Relaxed structures from a DFT study of these cases:
- an O vacancy with added 2 H near the interface of amorphous Al2O3 on ZnO(11-20)
- an O vacancy near the interface of amorphous Al2O3 on ZnO(11-20)

They can include metastable forms and reference structures, such as a clean host or a free molecule. Learned potentials proposed many of the starting structures, and made any amorphous part.

A periodic cell (Al50H2O138Zn64, charge +2), relaxed in r2SCAN:
254
Lattice="11.2082 0 0 0 10.4233 0 0 0 24.4161" pbc="T T T"
Zn 7.525 2.705 0.265
O 3.924 7.171 0.534
O 9.681 1.746 0.585
Zn 3.82 5.172 0.632
O 7.565 10.065 0.605
Zn 9.558 10.211 0.595
O 7.55 4.624 0.687
Zn 1.868 2.63 0.808
O 1.863 4.622 0.761
Zn 1.973 7.918 0.781
O 1.988 9.823 0.789
O 3.782 2.088 0.865
O 9.467 7.287 0.856
Zn 7.635 7.954 0.854
Zn 3.732 0.08 0.959
Zn 9.304 5.26 0.96
O 6.728 2.099 2.188
Zn 6.643 5.218 2.249
Zn 6.73 0.144 2.313
Zn 10.347 2.532 2.253
O 4.734 4.662 2.293
Zn 4.824 7.814 2.27
O 4.881 9.805 2.345
O 10.386 9.778 2.343
Zn 1.034 10.406 2.347
O 1.037 1.971 2.396
Zn 4.887 2.697 2.406
O 10.412 4.529 2.38
O 1.123 7.19 2.447
O 6.68 7.212 2.378
Zn 10.478 7.825 2.448
Zn 1.039 5.238 2.474
Zn 7.62 2.642 3.846
O 9.476 1.974 3.927
O 7.59 4.612 3.923
O 3.917 7.218 3.931
O 7.619 9.801 3.902
O 3.912 1.978 3.957
Zn 2.035 2.581 3.978
O 2.034 4.561 4.008
Zn 3.882 5.242 3.961
Zn 9.465 5.183 3.998
O 9.491 7.163 4.024
Zn 2.052 7.848 4.032
Zn 7.625 7.816 3.982
O 2.037 9.817 3.979
Zn 3.912 10.416 3.963
Zn 9.483 10.421 3.952
O 6.717 1.978 5.506
Zn 10.443 2.583 5.519
Zn 6.713 10.422 5.526
O 1.101 1.964 5.607
Zn 4.851 2.607 5.561
O 4.832 4.586 5.569
O 10.445 4.561 5.596
Zn 1.102 5.192 5.616
Zn 6.703 5.208 5.551
O 1.114 7.171 5.644
O 6.713 7.184 5.623
Zn 4.848 7.808 5.565
Zn 10.45 7.794 5.612
O 4.851 9.783 5.571
O 10.442 9.771 5.563
Zn 1.096 10.411 5.585
Zn 7.669 2.579 7.106
O 7.661 9.771 7.141
O 9.534 1.945 7.168
O 3.924 1.961 7.183
Zn 2.056 2.58 7.201
O 2.058 4.557 7.227
O 7.657 4.557 7.168
Zn 3.92 5.196 7.191
Zn 9.524 5.178 7.209
O 3.934 7.175 7.219
Zn 2.062 7.797 7.239
Zn 7.666 7.799 7.215
O 2.045 9.772 7.202
Zn 3.909 10.405 7.164
Zn 9.527 10.389 7.179
O 9.53 7.154 7.259
Zn 10.492 2.576 8.739
Zn 6.724 10.391 8.735
O 6.755 1.947 8.759
Zn 4.892 2.588 8.76
O 4.874 4.567 8.82
O 10.479 4.553 8.841
Zn 1.145 5.166 8.837
Zn 6.737 5.195 8.761
Zn 4.901 7.799 8.806
Zn 10.49 7.752 8.84
O 10.464 9.728 8.807
O 4.861 9.77 8.78
Zn 1.11 10.396 8.801
O 1.147 1.955 8.866
O 1.156 7.146 8.904
O 6.77 7.166 8.894
Zn 7.704 2.614 10.312
O 7.678 9.7 10.33
O 9.549 1.916 10.367
O 4 1.963 10.4
Zn 2.139 2.575 10.442
O 7.673 4.592 10.392
Zn 3.971 5.183 10.429
Zn 2.183 7.777 10.435
O 2.046 9.735 10.398
Zn 3.899 10.403 10.357
Zn 9.517 10.367 10.386
O 2.1 4.565 10.465
Zn 9.577 5.083 10.485
O 4.046 7.16 10.488
Zn 7.725 7.74 10.486
O 9.603 7.1 10.562
Zn 10.654 2.296 11.899
Zn 6.725 10.36 11.898
O 6.778 1.941 11.982
Zn 10.646 7.912 11.951
O 4.883 9.773 11.956
O 1.331 1.856 12.142
Zn 4.852 2.536 12.073
O 10.567 4.3 12.054
O 4.911 4.569 12.135
Zn 1.172 5.116 12.109
Zn 6.819 5.094 12.09
Zn 4.946 7.783 12.14
O 10.477 9.838 12.071
Zn 1.238 10.321 12.111
O 1.23 7.164 12.216
O 6.897 7.121 12.39
H 8.791 5.866 12.93
H 9.38 6.316 13.024
O 8.125 4.116 13.193
O 2.608 9.446 13.234
O 7.845 9.574 13.266
O 9.321 1.554 13.401
O 3.707 1.658 13.4
Al 7.746 2.424 13.402
O 2.396 4.264 13.435
O 3.742 6.833 13.436
Al 3.981 5.077 13.618
Al 2.253 7.787 13.581
Al 4.102 10.356 13.552
Al 9.541 10.044 13.743
Al 2.143 2.458 13.767
Al 9.905 4.366 13.755
Al 7.809 7.886 13.76
O 9.711 8.035 13.979
O 0.437 2.936 14.312
O 0.009 5.531 14.336
O 11.066 0.166 14.574
O 5.412 9.929 14.56
O 6.753 1.934 14.758
Al 10.378 1.837 14.913
O 4.905 4.265 14.881
Al 10.893 7.118 15.01
O 1.159 8.096 15.005
O 9.448 3.511 15.242
Al 6.815 0.174 15.311
Al 1.265 4.41 15.271
O 7.495 7.239 15.371
O 8.624 10.339 15.501
O 2.392 0.348 15.704
O 2.448 2.987 15.702
O 2.706 5.556 15.733
Al 0.97 9.818 15.713
Al 6.097 3.134 15.905
Al 3.729 4.134 16.268
O 4.908 7.667 16.298
O 6.867 4.753 16.364
Al 6.144 6.383 16.497
O 10.204 6.732 16.567
O 10.283 1.69 16.688
O 0.35 4.433 16.839
Al 8.603 7.381 16.782
Al 3.137 1.463 16.852
O 4.592 2.654 16.878
Al 10.088 3.438 16.89
Al 3.415 6.754 16.995
O 6.367 10.35 17.016
Al 9.461 0.071 17.114
O 11.113 9.634 17.188
O 7.198 2.51 17.294
O 4.594 5.39 17.448
Al 5.019 9.114 17.584
O 1.729 6.868 17.744
O 3.924 0.053 17.843
O 8.755 8.818 17.773
Al 7.456 4.148 17.897
O 7.261 6.822 17.894
Al 0.209 5.934 17.986
O 9.185 4.33 18.143
Al 6.981 1.072 18.265
O 2.146 1.608 18.424
O 3.921 7.871 18.439
O 8.672 0.706 18.636
O 2.807 4.167 18.827
Al 11.111 8.995 18.866
Al 4.529 4.5 19.04
Al 7.562 8.254 18.982
Al 1.346 3.056 19.131
O 10.645 7.268 19.11
Al 2.828 0.152 19.209
O 6.279 4.109 19.213
Al 2.399 7.674 19.187
O 6.11 9.214 19.179
O 1.639 9.247 19.315
O 10.874 2.39 19.372
O 0.386 4.741 19.371
Al 9.974 3.946 19.78
O 6.271 1.465 19.948
Al 9.687 1.249 20.093
O 10.396 9.932 20.19
O 8.634 2.771 20.29
O 2.176 6.639 20.501
O 8.132 7.744 20.537
Al 5.676 10.291 20.534
Al 6.965 3.104 20.572
Al 2.359 4.822 20.706
Al 9.779 6.956 20.673
O 3.882 10.325 20.683
O 4.214 4.75 20.773
O 1.805 3.059 20.876
O 9.471 5.225 20.92
O 6.866 4.391 21.805
O 11.032 7.632 21.765
O 6.634 9.653 21.871
O 1.367 0.184 22.041
O 10.129 1.174 21.962
Al 10.875 9.927 21.966
Al 5.283 5.091 22.131
Al 1.649 1.988 22.221
O 5.446 6.852 22.164
Al 1.593 7.094 22.171
Al 7.089 7.786 22.17
O 1.838 5.272 22.383
Al 3.11 10.12 22.38
Al 8.646 4.94 22.54
O 2.917 8.278 22.546
O 3.291 1.587 22.746
O 8.48 6.79 22.794
O 8.757 3.278 23.088
Al 10.107 2.269 23.367
Al 4.563 7.929 23.434
O 10.16 9.22 23.445
O 0.66 2.807 23.487
O 4.611 4.176 23.509
O 6.12 1.579 23.629
O 10.286 5.305 23.604
Al 10.221 7.361 23.574
O 4.506 9.814 23.589
Al 6.353 10.168 23.639
Al 4.551 2.401 23.693
Al 0.83 5.049 23.778
O 6.378 8.247 23.845
O 0.859 6.976 23.925

A periodic cell (Al50H2O138Zn64, charge +2), relaxed in r2SCAN:
254
Lattice="11.2082 0 0 0 10.4233 0 0 0 24.4161" pbc="T T T"
Zn 7.527 2.712 0.265
O 3.927 7.174 0.529
O 9.687 1.752 0.584
Zn 3.819 5.175 0.632
O 7.567 10.072 0.597
Zn 9.561 10.217 0.595
O 7.552 4.633 0.682
Zn 1.87 2.633 0.813
O 1.862 4.624 0.767
Zn 1.973 7.92 0.785
O 1.989 9.826 0.787
O 3.785 2.092 0.863
O 9.467 7.294 0.853
Zn 7.634 7.963 0.853
Zn 3.732 0.083 0.956
Zn 9.306 5.268 0.965
O 6.733 2.106 2.187
Zn 6.645 5.221 2.249
Zn 6.733 0.15 2.306
Zn 10.348 2.535 2.259
O 4.735 4.665 2.291
Zn 4.824 7.818 2.266
O 4.884 9.809 2.339
O 10.386 9.782 2.342
Zn 1.035 10.408 2.348
O 1.038 1.973 2.399
Zn 4.889 2.701 2.407
O 10.408 4.533 2.387
O 1.119 7.193 2.446
O 6.682 7.217 2.377
Zn 1.037 5.241 2.482
Zn 10.473 7.827 2.455
Zn 7.624 2.646 3.85
O 9.48 1.978 3.936
O 7.588 4.617 3.926
O 3.91 7.219 3.918
O 7.623 9.802 3.89
O 3.913 1.98 3.956
Zn 2.034 2.582 3.986
O 2.029 4.562 4.018
Zn 3.878 5.242 3.959
Zn 9.464 5.185 4.011
O 9.489 7.165 4.033
Zn 2.044 7.847 4.038
Zn 7.622 7.818 3.989
O 2.037 9.818 3.979
Zn 3.91 10.419 3.954
Zn 9.488 10.422 3.958
Zn 6.718 0.002 5.513
O 6.723 1.983 5.512
Zn 10.444 2.582 5.536
Zn 4.844 7.809 5.548
O 1.105 1.963 5.615
Zn 4.854 2.607 5.562
O 4.828 4.585 5.566
O 10.437 4.561 5.613
Zn 1.096 5.19 5.629
Zn 6.699 5.21 5.558
O 1.101 7.168 5.643
O 6.709 7.186 5.63
Zn 10.437 7.793 5.635
O 4.857 9.784 5.556
O 10.445 9.771 5.566
Zn 1.098 10.408 5.589
Zn 7.679 2.587 7.11
O 7.673 9.769 7.113
Zn 3.912 10.402 7.147
O 9.542 1.947 7.19
O 3.93 1.957 7.186
Zn 2.06 2.576 7.214
O 2.047 4.554 7.245
O 7.649 4.565 7.179
Zn 3.909 5.191 7.185
Zn 9.52 5.178 7.233
O 3.915 7.169 7.187
Zn 2.039 7.787 7.247
Zn 7.654 7.799 7.234
O 2.053 9.764 7.201
Zn 9.537 10.388 7.191
O 9.516 7.156 7.284
Zn 6.746 10.4 8.702
O 6.777 1.956 8.774
Zn 4.91 2.58 8.758
Zn 10.502 2.57 8.771
O 4.87 4.556 8.807
Zn 6.73 5.206 8.776
Zn 4.889 7.795 8.759
O 10.484 9.729 8.806
O 4.886 9.768 8.753
Zn 1.127 10.387 8.807
O 1.16 1.946 8.879
O 10.458 4.549 8.871
Zn 1.126 5.152 8.863
O 1.104 7.132 8.891
O 6.757 7.177 8.927
Zn 10.444 7.755 8.892
O 7.754 9.703 10.246
Zn 7.749 2.639 10.313
Zn 3.92 10.408 10.318
O 9.595 1.939 10.425
O 4.012 1.96 10.406
O 7.657 4.613 10.41
Zn 3.937 5.124 10.412
O 3.938 7.106 10.367
Zn 2.085 7.759 10.441
O 2.086 9.723 10.396
Zn 9.596 10.374 10.423
Zn 2.138 2.553 10.47
O 2.061 4.541 10.501
Zn 9.565 5.091 10.522
Zn 7.715 7.761 10.539
O 9.574 7.095 10.632
Zn 6.85 10.386 11.796
O 4.981 9.757 11.885
O 6.808 1.926 11.97
Zn 10.699 2.323 11.988
Zn 4.794 7.729 11.951
Zn 4.885 2.519 12.067
O 10.534 4.359 12.125
O 4.921 4.541 12.11
Zn 6.824 5.167 12.112
Zn 10.585 7.827 12.102
O 10.558 9.811 12.057
Zn 1.281 10.277 12.122
O 1.395 1.815 12.182
Zn 1.182 5.098 12.188
O 1.265 7.153 12.247
O 6.651 7.184 12.425
O 7.973 9.484 13.124
O 8.075 4.121 13.184
O 2.731 9.398 13.227
O 9.341 1.54 13.408
Al 7.779 2.413 13.385
O 2.453 4.184 13.45
O 3.773 6.79 13.429
O 3.838 1.567 13.463
Al 4.247 10.265 13.473
Al 4.01 5.034 13.596
Al 2.304 7.758 13.606
Al 9.62 9.886 13.746
Al 2.225 2.367 13.825
Al 9.801 4.524 13.776
H 9.081 6.411 13.856
Al 6.936 8.266 13.856
H 8.533 5.911 14.031
O 10.02 8.068 14.023
O 0.54 2.847 14.369
O 0.094 5.507 14.366
O 5.723 9.633 14.383
O 11.1 0.143 14.59
O 6.732 1.913 14.734
Al 10.412 1.821 14.876
O 4.923 4.249 14.884
Al 11.041 7.109 15.069
O 1.332 8.079 15.106
O 9.488 3.538 15.206
Al 1.285 4.349 15.279
Al 6.88 0.225 15.359
O 7.355 7.388 15.357
O 8.623 10.281 15.487
O 2.437 0.371 15.697
Al 1.021 9.819 15.725
O 2.509 2.969 15.756
O 2.712 5.535 15.752
Al 6.115 3.16 15.889
Al 3.758 4.144 16.29
O 6.885 4.795 16.337
O 4.858 7.704 16.302
Al 6.113 6.414 16.52
O 10.185 6.723 16.555
O 10.244 1.686 16.653
Al 8.586 7.446 16.679
Al 3.15 1.489 16.876
O 4.641 2.672 16.916
Al 10.09 3.433 16.867
O 0.367 4.405 16.857
Al 3.375 6.758 16.991
O 6.298 10.408 16.99
Al 9.48 0.068 17.101
O 11.139 9.643 17.194
O 7.238 2.54 17.259
O 4.616 5.423 17.447
Al 4.989 9.106 17.632
O 8.761 8.834 17.741
O 1.705 6.865 17.757
O 3.907 0.051 17.863
Al 7.475 4.189 17.875
O 7.28 6.842 17.86
Al 0.179 5.925 17.99
O 9.203 4.339 18.13
Al 6.979 1.113 18.249
O 2.147 1.617 18.436
O 3.909 7.855 18.462
O 8.662 0.71 18.617
O 2.819 4.179 18.813
Al 11.111 8.993 18.868
Al 4.541 4.509 19.035
Al 7.587 8.256 18.957
Al 1.344 3.076 19.119
O 10.635 7.271 19.114
Al 2.811 0.16 19.229
O 6.298 4.127 19.193
Al 2.381 7.667 19.199
O 6.126 9.222 19.156
O 1.634 9.245 19.332
O 10.875 2.392 19.356
O 0.387 4.746 19.38
Al 9.976 3.947 19.773
O 6.267 1.482 19.927
Al 9.686 1.252 20.08
O 10.387 9.936 20.183
O 8.635 2.771 20.278
O 2.176 6.634 20.513
O 8.13 7.749 20.523
Al 5.684 10.301 20.52
Al 6.971 3.121 20.56
Al 2.369 4.823 20.715
Al 9.773 6.956 20.679
O 3.89 10.329 20.683
O 4.225 4.746 20.769
O 1.81 3.065 20.868
O 9.468 5.223 20.916
O 6.869 4.398 21.798
O 11.034 7.633 21.765
O 6.636 9.662 21.858
O 1.372 0.192 22.028
O 10.134 1.183 21.953
Al 10.877 9.936 21.961
Al 5.287 5.095 22.131
Al 1.651 1.997 22.216
O 5.447 6.856 22.158
Al 1.595 7.094 22.179
Al 7.091 7.792 22.16
O 1.85 5.271 22.394
Al 3.114 10.125 22.381
Al 8.651 4.943 22.54
O 2.918 8.283 22.545
O 3.292 1.593 22.743
O 8.489 6.799 22.777
O 8.756 3.279 23.083
Al 10.108 2.273 23.365
Al 4.566 7.934 23.43
O 10.165 9.229 23.441
O 0.662 2.814 23.483
O 4.615 4.181 23.508
O 6.122 1.585 23.624
O 10.286 5.307 23.604
Al 10.224 7.369 23.573
O 4.511 9.819 23.585
Al 6.356 10.175 23.631
Al 4.553 2.406 23.691
Al 0.831 5.047 23.782
O 6.385 8.253 23.834
O 0.86 6.978 23.927

A periodic cell (Al50H2O138Zn64, charge +1, net moment 1 μB), relaxed in r2SCAN:
254
Lattice="11.2082 0 0 0 10.4233 0 0 0 24.4161" pbc="T T T"
Zn 7.546 2.71 0.266
O 3.94 7.175 0.511
O 9.695 1.75 0.569
Zn 3.837 5.177 0.621
O 7.579 10.074 0.597
Zn 9.573 10.214 0.586
O 1.879 4.625 0.744
O 7.557 4.636 0.659
O 3.801 2.094 0.848
Zn 1.888 2.639 0.808
O 9.484 7.29 0.838
Zn 1.989 7.921 0.777
O 1.997 9.831 0.757
Zn 9.312 5.266 0.947
Zn 7.652 7.964 0.854
Zn 3.738 0.087 0.96
O 6.741 2.104 2.163
Zn 6.652 5.216 2.236
Zn 6.739 0.149 2.313
Zn 10.356 2.531 2.251
O 4.742 4.663 2.277
Zn 4.832 7.815 2.268
O 4.889 9.807 2.334
O 10.393 9.779 2.328
Zn 1.045 10.402 2.333
O 1.045 1.968 2.375
Zn 4.898 2.699 2.407
O 10.416 4.529 2.36
O 1.132 7.191 2.424
O 6.688 7.213 2.358
Zn 10.486 7.825 2.447
Zn 1.043 5.239 2.466
Zn 7.622 2.635 3.845
O 3.913 1.971 3.938
O 9.478 1.968 3.912
O 7.588 4.607 3.904
O 3.915 7.212 3.908
O 7.62 9.796 3.892
Zn 9.488 10.414 3.949
Zn 2.034 2.574 3.976
O 2.03 4.555 3.995
Zn 3.879 5.235 3.952
Zn 9.464 5.175 3.992
O 9.492 7.156 4.004
Zn 2.05 7.841 4.029
Zn 7.625 7.811 3.977
O 2.038 9.811 3.961
Zn 3.914 10.41 3.965
O 6.711 1.964 5.488
Zn 10.432 2.57 5.526
Zn 6.691 5.194 5.539
Zn 6.711 10.408 5.529
O 1.093 1.951 5.588
Zn 4.843 2.592 5.56
O 10.431 4.548 5.587
O 4.819 4.572 5.556
Zn 1.09 5.178 5.614
O 1.103 7.157 5.621
O 6.703 7.171 5.598
Zn 4.838 7.795 5.558
Zn 10.438 7.78 5.612
O 4.847 9.771 5.568
O 10.436 9.759 5.555
Zn 1.093 10.397 5.578
Zn 7.651 2.56 7.104
O 7.647 9.754 7.146
O 3.908 1.941 7.171
O 9.518 1.929 7.166
Zn 2.039 2.566 7.194
O 2.032 4.544 7.23
O 7.634 4.539 7.154
Zn 3.896 5.178 7.181
Zn 9.503 5.16 7.207
O 9.513 7.14 7.249
O 3.913 7.158 7.197
Zn 2.039 7.778 7.23
Zn 7.648 7.779 7.202
O 2.037 9.755 7.193
Zn 3.903 10.386 7.171
Zn 9.516 10.373 7.177
Zn 6.691 5.167 8.743
Zn 6.713 10.366 8.748
O 1.124 1.94 8.849
O 6.732 1.921 8.751
Zn 4.868 2.566 8.755
Zn 10.467 2.562 8.75
O 4.824 4.545 8.822
O 10.445 4.537 8.844
Zn 1.111 5.151 8.846
Zn 10.461 7.742 8.842
Zn 4.866 7.777 8.791
O 10.446 9.72 8.811
O 4.845 9.752 8.803
Zn 1.096 10.383 8.789
O 1.127 7.134 8.887
O 6.734 7.142 8.865
Zn 7.683 2.592 10.304
O 3.961 1.945 10.397
O 9.541 1.924 10.403
Zn 2.1 2.574 10.423
O 7.623 4.564 10.37
Zn 3.902 5.167 10.422
Zn 7.7 7.695 10.448
Zn 2.131 7.768 10.425
O 2.015 9.732 10.408
O 7.676 9.662 10.354
Zn 3.874 10.387 10.369
Zn 9.509 10.378 10.386
O 2.021 4.562 10.511
Zn 9.52 5.078 10.474
O 4 7.15 10.476
O 9.572 7.082 10.561
O 6.738 1.828 11.942
Zn 6.742 10.252 11.919
Zn 10.61 2.385 11.959
Zn 4.854 2.541 12.026
Zn 10.581 7.861 11.984
O 4.862 9.764 12.022
O 1.299 1.859 12.128
O 10.419 4.361 12.117
O 4.873 4.567 12.115
Zn 6.804 5.123 12.069
Zn 4.937 7.743 12.091
O 10.387 9.805 12.09
Zn 1.128 10.323 12.076
Zn 1.064 5.106 12.166
O 1.196 7.16 12.209
O 6.867 7.14 12.35
O 7.923 4.024 13.188
O 2.522 9.446 13.217
O 9.276 1.506 13.422
O 3.719 1.653 13.405
Al 7.685 2.329 13.358
O 2.39 4.255 13.446
O 3.733 6.847 13.447
O 7.691 9.527 13.524
Al 3.986 10.351 13.516
Al 3.973 5.074 13.605
H 8.837 6.139 13.557
Al 2.217 7.771 13.556
Al 2.143 2.445 13.729
Al 9.575 4.661 13.726
Al 7.94 7.669 13.737
Al 9.541 10.021 13.806
O 9.764 8.12 14.011
O 0.048 5.54 14.306
O 0.519 2.872 14.351
O 11.096 0.194 14.565
O 6.684 1.771 14.711
O 5.236 9.774 14.667
Al 10.382 1.884 14.864
O 4.916 4.229 14.85
Al 10.909 7.109 14.988
O 1.18 8.093 15.022
H 5.048 8.907 15.128
Al 6.933 0.003 15.206
O 9.466 3.588 15.159
Al 1.267 4.397 15.21
O 7.468 7.304 15.417
O 8.713 10.334 15.558
O 2.472 0.307 15.702
O 2.483 2.983 15.745
O 2.743 5.556 15.711
Al 1.004 9.832 15.684
Al 6.103 3.075 15.844
O 4.909 7.711 16.245
Al 3.756 4.135 16.251
O 6.873 4.733 16.346
Al 6.173 6.384 16.508
O 10.205 6.749 16.553
O 10.284 1.769 16.654
Al 3.15 1.492 16.837
Al 10.104 3.518 16.798
O 0.376 4.479 16.799
Al 8.62 7.439 16.787
O 4.628 2.665 16.887
O 6.409 10.245 16.934
Al 3.413 6.756 16.957
Al 9.541 0.14 17.127
O 7.209 2.447 17.222
O 11.174 9.694 17.192
O 4.632 5.431 17.421
Al 5.05 9.124 17.645
O 1.758 6.887 17.728
Al 7.474 4.069 17.846
O 8.843 8.835 17.825
O 3.981 0.084 17.866
O 7.256 6.889 17.895
Al 0.235 5.95 17.955
O 9.191 4.311 18.104
Al 6.989 1.012 18.209
O 2.165 1.617 18.414
O 3.962 7.864 18.423
O 8.689 0.727 18.627
O 2.839 4.186 18.805
Al 11.13 9.005 18.85
Al 4.564 4.506 19.005
Al 7.61 8.29 18.992
Al 1.366 3.071 19.116
O 10.691 7.271 19.101
Al 2.849 0.172 19.208
O 6.307 4.093 19.166
Al 2.43 7.682 19.174
O 6.161 9.271 19.181
O 0.397 4.738 19.323
O 1.672 9.254 19.305
O 10.91 2.383 19.405
Al 9.993 3.943 19.744
O 6.294 1.475 19.911
Al 9.704 1.255 20.096
O 10.42 9.938 20.18
O 8.654 2.779 20.271
Al 6.986 3.108 20.54
O 2.208 6.641 20.483
O 8.166 7.76 20.539
Al 5.701 10.33 20.547
Al 2.414 4.829 20.697
O 4.262 4.761 20.742
Al 9.812 6.958 20.657
O 3.906 10.339 20.681
O 1.853 3.075 20.857
O 9.5 5.227 20.892
O 11.06 7.636 21.749
O 6.892 4.399 21.769
O 6.662 9.67 21.866
O 1.384 0.201 22.024
O 10.129 1.168 21.959
Al 10.893 9.932 21.958
Al 5.316 5.099 22.115
O 5.472 6.861 22.147
Al 1.672 2.006 22.204
Al 1.618 7.098 22.158
Al 7.117 7.794 22.168
O 1.873 5.278 22.368
Al 3.126 10.13 22.38
Al 8.674 4.943 22.517
O 2.939 8.288 22.523
O 3.311 1.597 22.732
O 8.503 6.788 22.778
O 8.773 3.284 23.07
Al 10.121 2.274 23.355
Al 4.584 7.938 23.422
O 10.18 9.219 23.432
O 0.672 2.823 23.458
O 4.632 4.184 23.484
O 6.138 1.586 23.604
O 10.309 5.31 23.582
Al 10.243 7.361 23.564
O 4.525 9.82 23.578
Al 6.371 10.177 23.635
Al 4.572 2.409 23.682
Al 0.852 5.048 23.759
O 6.401 8.254 23.831
O 0.884 6.979 23.906
